Computed values

| Compound | Symmetry | Case | Theory | Density of states N(E) averaged over approximately E$_F$ ± 0.2 eV [states/eV per atom] |
|---|---|---|---|---|
| NiCuIn$_4$ | P4/mmm | at the lattice parameters of NiAgIn$_4$ | DFT-LDA | 0.408 |